First-principles data

Crystal  System  Method  Remark  Core-level Ru 3d5/2 binding energy (from the Fermi level, calibrated to one measured line) [eV]  Core-level Ru 3d5/2 binding-energy shift (relative to the substrate's own line) [eV]  Initial-state part of the Ru 3d5/2 shift (relative to the substrate's own line) [eV]  Final-state (screening) part of the Ru 3d5/2 shift (relative to the substrate's own line) [eV]
Ru(0001)-p(2×2)-O (θ = 1/4, hcp sites)  surface Ru atom (bonded to 9 Ru, and to O of the adsorbate; 1.2 Å below the adsorbate-free surface's top heavy atom) beside intact adsorbed tBuOH, coverage 0.99 per nm²  r2SCAN ΔSCF on r2SCAN+rVV10 geometries  its lab check passed, but had no case like this  279.68  -0.31  -0.26  -0.05